Si2S3O (space group C2) by DFT-PBEsol -> elastic Debye temperature 386.1 K
AlPtRuTi (space group P4mm) by DFT-PBEsol -> elastic Debye temperature 388.0 K
TaHf2Ge6 (space group C222) by DFT-PBEsol -> elastic Debye temperature 396.5 K
Cu2CaSi (space group R-3m) by DFT (LDA) -> elastic Debye temperature 395.0 K
Al5Ru6Mo (space group Immm) by DFT-PBEsol -> elastic Debye temperature 513.8 K
ordered Hf0.8Zr0.2Co (space group P4/mmm) by DFT-r2SCAN (remark: doubtful) -> elastic Debye temperature 348.4 K
MgBa2As2 (space group Cmc2_1) by DFT-PBEsol -> elastic Debye temperature 227.9 K
PtCoFe2La2B4 (space group C222) by DFT-HSE06 -> elastic Debye temperature 458.7 K
SrBa5S6 (space group C2/m) by SevenNet-0 (machine-learned potential) -> elastic Debye temperature 209.5 K
Zr3Pb2O8 (space group C2/m) by LC-ωPBE -> elastic Debye temperature 285.3 K
BiTl4Na4Cs4Sb3 (space group R3m) by PET-MAD-S 1.6 (machine-learned potential) -> elastic Debye temperature 113.4 K
Al2IrSc (space group Cmcm) by DFT-PBEsol -> elastic Debye temperature 341.3 K